DFT results

## Ra2AuInO4 [P4/mmm, No. 123], ε_biax = +0.75% in the (110) plane
r2SCAN+D3(BJ) results
volume: 19.1 Å³/atom

## YRhGe3 [I4mm]
HSE06 results
calculated band gap: 0.00 eV

## SrHg3Ga [I4mm, No. 107], [100] axis strained uniaxially by +1.5%
r2SCAN results
lattice constant c: 11.31 Å
density: 9.851 g/cm³
mean distance to the nearest neighbour: 2.837 Å
shortest distance from Sr to its first shell of neighbours: 3.557 Å
longest distance from Sr to its first shell of neighbours: 3.784 Å
mean transverse strain: -0.388 %

## Mo2AlRh [I4/mmm]
LDA (VWN) results
calculated band gap: 0.00 eV

## CaTlInBr4 [Cm]
SevenNet-l3i5 (machine-learned potential) results
formation energy: -1.40 eV/atom

## La6As2SbBi3 [C2/m, No. 12], external pressure of 6 GPa
PET-MAD-S 1.6 (machine-learned potential) results
remark: without LO-TO splitting
highest zone-center phonon: 163 cm-1

## SnSi2 [I41/amd, No. 141], ε_biax = -0.8% in the (110) plane
AM05 results
volume: 24.2 Å³/atom

## GeBi4Te7 [P-3m1], -2% biaxial strain in the (0001) plane
GLLB-SC results
calculated band gap: 1.24 eV
lab value: unstrained GeBi4Te7 (P-3m1): band gap = 0.21 eV (electrical resistivity)

## KLa2NbO6 [C2/m], +3% biaxial strain in the (010) plane, other dimensions held
evGW0@r2SCAN results
calculated band gap: 5.94 eV

## PtAg2Cu4 [I4/mmm, No. 139]
MACE-MPA-0 (machine-learned potential) results
bulk modulus: 111 GPa

## YBiO4 [C2/c, No. 15]
HSE06 results
electron effective mass: 0.38 m_e

## Ba3S2Te [P-3m1, No. 164]
HSE06 results
calculated band gap: 2.34 eV